Computed values

| crystal | symmetry | system | theory | remark | result |
|---|---|---|---|---|---|
| Ge5C7 | P3m1 | - | r2SCAN+rVV10 | - | density of electronic states g(E) within roughly 0.4 eV on either side of the Fermi level 0.138 states/eV per atom |
| Mn2FeTe3 | R32 | -2.25% biaxial strain in the (0001) plane, other dimensions held | r²SCAN | - | density of electronic states g(E) within roughly 0.4 eV on either side of the Fermi level 0.646 states/eV per atom; spin polarization ratio near the Fermi energy -20.48 %; maximum site-projected spin moment 3.962 Bohr magnetons |
| MnRuP2 | P-6m2 | under 3 GPa pressure | GGA-PBEsol | - | density of electronic states g(E) within roughly 0.4 eV on either side of the Fermi level 0.588 states/eV per atom; maximum site-projected spin moment 1.210 Bohr magnetons |
| Ti2MoWSi8 | C222 | - | GGA-PBE | - | density of electronic states g(E) within roughly 0.4 eV on either side of the Fermi level 0.360 states/eV per atom |
| W3Mo5N8 | P3m1 | under 2 GPa pressure | GGA-PBEsol | - | density of electronic states g(E) within roughly 0.4 eV on either side of the Fermi level 0.371 states/eV per atom |
| TiTa4NbC6 | P3m1 | +2.4% uniaxial strain along [0001] | GGA-PBE | - | density of electronic states g(E) within roughly 0.4 eV on either side of the Fermi level 0.317 states/eV per atom |
| Zn3Al2Ge3N8 | Cmm2 | at 5 GPa | PBE+D3 | doubtful | density of electronic states g(E) within roughly 0.4 eV on either side of the Fermi level 0.022 states/eV per atom |
| InBiGaAlSb4 | Aem2 | - | r²SCAN | - | density of electronic states g(E) within roughly 0.4 eV on either side of the Fermi level 0.197 states/eV per atom |
| PbSi5C3Ge3 | P3m1 | - | GGA-PBEsol | - | density of electronic states g(E) within roughly 0.4 eV on either side of the Fermi level 0.270 states/eV per atom |
| PtNi2GeSi2 | Pmm2 | under 4 GPa pressure | r2SCAN+SOC | - | density of electronic states g(E) within roughly 0.4 eV on either side of the Fermi level 0.246 states/eV per atom |
| TiTaNbC3 | P-3m1 | P-3m1 ordering, 33% unlike pairs | GGA-PBEsol | - | density of electronic states g(E) within roughly 0.4 eV on either side of the Fermi level 0.334 states/eV per atom |
| Ca3Ga8 | Immm | - | r²SCAN | - | density of electronic states g(E) within roughly 0.4 eV on either side of the Fermi level 0.311 states/eV per atom |